Calculated properties

1. intermediate in the aqueous oxidation of the Si-C bond of Si(OH)3-CH3 (a cluster model of a low-k organosilicate) by H2O2 with F⁻, 3 further explicit waters, etchant at 1 mol/L, its parts already together, multistep oxidation; at this point: adduct: B3LYP-D4/C-PCM Si(central)–C(leaving) bond length 1.875 Å
2. transition state of the gas-phase silylation Pt(CH3)2(cod) + Si2H6 → Pt(SiH3)(CH3)(cod) + SiH3CH3, singlet path, step 2 of 2; cod: 1,5-cyclooctadiene: ωB97X-D3(BJ) r_Si–C (bond formed during the reaction) 2.10 Å, MBO(Si–C) for the bond formed during the reaction 0.75
3. B(CH$_{3}$)$_{3}$ + SiH$_{2}$Cl$_{2}$ → BCl(CH$_{3}$)$_{2}$ + SiH$_{2}$ClCH$_{3}$ TS (ligand exchange, gas phase), on the singlet potential energy surface: ωB97X-D3(BJ) r_Si–C (forming bond) 2.25 Å, Mayer bond index for the forming Si-C bond 0.43
4. gaseous SiMe2⁻, doublet, anion of: dimethylsilicon: ωB97X-D3(BJ) Si(center)–C(ligand) distance 1.961 Å, C–Si–C interatomic angle 95 degrees
5. 2nd TS for Si-C cleavage with OH⁻(aq) as the etching species and the Si(NH$_{2}$)$_{3}$-CH$_{2}$SiH$_{3}$ cluster standing in for SiCN, 3 further explicit waters, etchant at 1 mol/L, associative path; at this point: Si-C breaks and H transfer: B3LYP-D4/C-PCM Si(central)–C(leaving) bond length 2.780 Å, magnitude of the imaginary frequency ν‡ 224 cm-1
6. second transition state in the aqueous cleavage of the Si-C bond of Si(OSiH3)3-CH3 (a cluster model of a low-k organosilicate) by water (helped by ethylenediamine), 3 further explicit waters, etchant at 1 mol/L, associative path; at this point: Si-C breaks and H transfer: B3LYP-D4/C-PCM Si(central)–C(leaving) bond length 2.552 Å, magnitude of the imaginary frequency ν‡ 828 cm-1
7. the product complex of the gas-phase ligand exchange AlH(CH3)2 + Si2H6 → AlH2(CH3) + CH3SiH2SiH3, singlet: ωB97X-D3(BJ) r_Si–C (bond formed during the reaction) 1.86 Å, MBO(Si–C) for the bond formed during the reaction 1.15
8. transition state of the gas-phase reaction Al(CH3CH(CH3)O)(CH3)2 + cyclo[OSiH2OSiH2] → Al(OSiH2OSiH2CH3)(CH3CH(CH3)O)(CH3), singlet path; second reactant: a molecular model of a siloxane ring of two Si; surface modeled: silica: ωB97X-D3(BJ) r_Si–C (forming bond) 2.06 Å, Mayer bond index for the forming Si-C bond 0.78
9. the second transition state in the aqueous cleavage of the Si-C bond of Si(OSiH3)2(OH)-CH3 (a cluster model of a low-k organosilicate) by F⁻, 3 further explicit waters, etchant at 1 mol/L, associative path; at this point: Si-C breaks and H transfer: B3LYP-D4/C-PCM Si(central)–C(leaving) bond length 2.531 Å, magnitude of the imaginary frequency ν‡ 1043 cm-1
10. third transition state in the aqueous cleavage of the Si-C bond of Si(NH2)3-CH2SiH3 (a cluster model of SiCN) by water, 3 further explicit waters, in pure water, associative path; at this point: Si-C breaks and H transfer: B3LYP-D4/C-PCM Si(central)–C(leaving) bond length 2.921 Å, magnitude of the imaginary frequency ν‡ 249 cm-1
11. gaseous SiMeF3⁺, doublet, cation of: trifluoro(methyl)silane: ωB97X-D3(BJ) Si-C internuclear distance 2.156 Å, Si(center)–F(ligand) distance 1.543 Å, angle subtended at Si by C and F 101 degrees, F–Si–F interatomic angle 117 degrees
12. Si(OH)$_{3}$-CH(SiH$_{3}$)$_{2}$ dissolved in water, dash indicates the target bond, before onset of attack: B3LYP-D4/C-PCM Si(central)–C(leaving) bond length 1.846 Å
13. gaseous Si(nPr)F2⁻, singlet, anion of: difluoro(propyl)silicon: ωB97X-D3(BJ) Si(center)–C(ligand) distance 1.946 Å, Si(center)–F(ligand) distance 1.692 Å, angle subtended at Si by C and F 97 degrees, F–Si–F interatomic angle 97 degrees
14. the first transition state in the aqueous cleavage of the Si-C bond of SiF3-CH3 (a cluster model of a low-k organosilicate) by water, 1 further explicit water, in pure water, associative path; at this point: 2 Si-O bonds form: B3LYP-D4/C-PCM Si(central)–C(leaving) bond length 1.866 Å, magnitude of the imaginary frequency ν‡ 89 cm-1
15. Rh(CH$_{2}$CHCH$_{2}$)$_{3}$ + SiH(CH$_{3}$)$_{3}$ → RhH(CH$_{2}$CHCH$_{2}$)$_{2}$ + Si(CH$_{2}$CHCH$_{2}$)(CH$_{3}$)$_{3}$ TS (ligand exchange, gas phase), on the singlet potential energy surface: ωB97X-D3(BJ) r_Si–C (forming bond) 2.22 Å, Mayer bond index for the forming Si-C bond 0.55
16. gaseous Si(CF3)(OMe)3: PBE0-D3(BJ) central-atom-to-ligand Si-C distance 1.930 Å, central-atom-to-ligand Si-O distance 1.612 Å, partial charge on the central Si from IAO population analysis 1.68 e, net atomic charge of the central silicon atom by Bader partitioning 3.19 e
17. gaseous Si2Me6, name: hexamethyldisilane: ωB97X-D3(BJ) Si(center)–C(ligand) distance 1.881 Å, silicon–silicon distance 2.331 Å, C-Si-C angle (at the central atom) 109 degrees, C-Si-Si angle (at the central atom) 110 degrees
18. second transition state in the aqueous cleavage of the Si-C bond of Si(CH2SiH3)2(OH)-CH2SiH3 (a cluster model of SiC or SiCO) by OH⁻, 3 further explicit waters, etchant at 1 mol/L, associative path; at this point: Si-C breaks and H transfer: B3LYP-D4/C-PCM Si(central)–C(leaving) bond length 2.655 Å, magnitude of the imaginary frequency ν‡ 246 cm-1
19. transition state in the aqueous cleavage of the Si-C bond of Si(CH2SiH3)F2-CH2SiH3 (a cluster model of SiC or SiCO) by water, 3 further explicit waters, in pure water, direct path with no adduct; at this point: Si-O forms, Si-C breaks and 4 H transfers: B3LYP-D4/C-PCM Si(central)–C(leaving) bond length 2.192 Å, magnitude of the imaginary frequency ν‡ 1297 cm-1, length of the partially formed Si-O bond 1.688 Å, ∠(incoming group···central atom–leaving group) 85 degrees
20. the transition state of the gas-phase reaction Hf(CH3)2Cp2 + cyclo[NHSiH2NHSiH2] → Hf(NHSiH2NHSiH2(cyclo[CHCHCHCHCH]))(CH3)2Cp, singlet path; second reactant: a molecular model of a silazane ring of two Si; surface modeled: silicon nitride: ωB97X-D3(BJ) (remark: another of the model's groups binds in the highest saddle, which may lie too low) r_Si–C (forming bond) 2.32 Å, Mayer bond index for the forming Si-C bond 0.37
21. gaseous SiMe(NH2)2, name: diamido(methyl)silicon: ωB97X-D3(BJ) Si-C internuclear distance 1.883 Å, Si(center)–N(ligand) distance 1.732 Å, min ∠C-Si-N 106 degrees, maximum C-Si-N angle 114 degrees, N–Si–N interatomic angle 106 degrees
22. the transition state of the gas-phase ligand exchange SiH(CH3)3 + BH3 → SiH2(CH3)2 + BH2CH3, singlet path: ωB97X-D3(BJ) Si-C distance (breaking bond) 1.99 Å, MBO of the breaking Si–C bond 0.75, B-H distance (breaking bond) 1.21 Å, MBO of the breaking B–H bond 0.74, r_Si–H (forming bond) 2.01 Å, Mayer bond index for the forming Si-H bond 0.18
23. gaseous SiMe(OMe)3: PBE0-D3(BJ) central-atom-to-ligand Si-C distance 1.848 Å, shortest centre–ligand Si–O bond length 1.631 Å, largest Si-O separation between central Si and a ligand O 1.642 Å, partial charge on the central Si from IAO population analysis 1.70 e, net atomic charge of the central silicon atom by Bader partitioning 3.17 e
24. the second transition state in the aqueous cleavage of the Si-C bond of SiF3-CH(SiH3)2 (a cluster model of SiC or SiCO) by HF2⁻, 3 further explicit waters, etchant at 1 mol/L, associative path; at this point: Si-F forms and H transfer: B3LYP-D4/C-PCM Si(central)–C(leaving) bond length 1.896 Å, magnitude of the imaginary frequency ν‡ 172 cm-1, length of the partially formed Si-F bond 2.268 Å, ∠(incoming group···central atom–leaving group) 179 degrees
25. second transition state in the aqueous cleavage of the Si-C bond of Si(OH)3-CH2SiH3 (a cluster model of SiC or SiCO) by HF2⁻, no further explicit waters, etchant at 1 mol/L, associative path; at this point: Si-C breaks and H transfer: B3LYP-D4/C-PCM Si(central)–C(leaving) bond length 2.700 Å, magnitude of the imaginary frequency ν‡ 475 cm-1
26. gaseous Si(CF3)Cl3: PBE0-D3(BJ) central-atom-to-ligand Si-C distance 1.930 Å, central-atom-to-ligand Si-Cl distance 2.018 Å, partial charge on the central Si from IAO population analysis 1.09 e, net atomic charge of the central silicon atom by Bader partitioning 2.91 e
27. gaseous SiMe2(SH)⁻, singlet, anion of: dimethyl(sulfanyl)silicon: ωB97X-D3(BJ) Si(center)–C(ligand) distance 1.940 Å, Si-S internuclear distance 2.259 Å, C–Si–C interatomic angle 97 degrees, angle subtended at Si by C and S 98 degrees
28. the first transition state in the aqueous cleavage of the Si-C bond of Si(OSiH3)3-CH3 (a cluster model of a low-k organosilicate) by OH⁻ with N(CH3)4⁺, 3 further explicit waters, etchant at 1 mol/L, its parts already together, associative path; at this point: Si-O forms: B3LYP-D4/C-PCM Si(central)–C(leaving) bond length 1.855 Å, magnitude of the imaginary frequency ν‡ 120 cm-1, length of the partially formed Si-O bond 2.443 Å, ∠(incoming group···central atom–leaving group) 81 degrees
29. the first intermediate in the aqueous cleavage of the Si-C bond of SiF3-CH2SiH3 (a cluster model of SiC or SiCO) by F⁻, 3 further explicit waters, etchant at 1 mol/L, associative path; at this point: adduct: B3LYP-D4/C-PCM Si(central)–C(leaving) bond length 1.858 Å
30. second transition state in the aqueous cleavage of the Si-C bond of Si(OH)3-CH2CH2SiH3 (a cluster model of SiC or SiCO) by OH⁻, 3 further explicit waters, etchant at 1 mol/L, associative path; at this point: Si-C breaks and H transfer: B3LYP-D4/C-PCM Si(central)–C(leaving) bond length 2.790 Å, magnitude of the imaginary frequency ν‡ 339 cm-1
31. the product complex of the gas-phase ligand exchange Rh(CH2CHCH2)3 + SiH2I2 → Rh(CH2CHCH2)2I + SiH2ICH2CHCH2, singlet: ωB97X-D3(BJ) r_Si–C (bond formed during the reaction) 1.87 Å, MBO(Si–C) for the bond formed during the reaction 1.07
32. gaseous SiMe(NMe2)3⁺, doublet, cation of: tris(dimethylamino)(methyl)silane: ωB97X-D3(BJ) Si(center)–C(ligand) distance 1.843 Å, shortest center-to-ligand Si-N distance 1.685 Å, longest Si–N distance from the central atom to a ligand 1.759 Å, min ∠C-Si-N 112 degrees, maximum C-Si-N angle 118 degrees, N-Si-N bond angle (min.) 95 degrees